We ran PBEsol+D3(BJ) on Zn2SnGePAs3 (P1) and found that its formation energy is -0.10 eV/atom.

When TaTiVCu (Ama2) is calculated with HSE06, the formation energy is 0.11 eV/atom.